rev-vdW-DF2 run on reaction [CH3][N]1[Si]2[N]([CH3])[C]12[CH3]* → cyclo[C(CH3)N(CH3)SiN(CH3)]* on Ru(10-11) (remark: this method missed its lab check; a bond is so stretched that an adsorbate may be little more than its pieces; the barrier may be far too high, as the path may not begin at the reactant's lowest pose; further bonds break past the saddle) finished: barrier height from the adsorbed reactant to the transition state = 0.58 eV